Simulation summary

We ran r²SCAN on Si_C at the Si core of the basal 90° Shockley partial in CSi (space group P6_3mc, hexagonal) (4H polytype, Burgers vector 1/3⟨1-100⟩, line along ⟨11-20⟩, glide plane (0001), core structure: glide set, with the single-period reconstruction, one defect per 12.3 Å of line) and found that its shortest interatomic distance from Si in the bulk crystal (charge state 0) is 2.15 angstrom, its net charge on the silicon atom from Löwdin population analysis, for the bulk defect with total charge 0 is -0.21 e and its bulk defect relaxation volume (q = 0) is 15.7 Å3.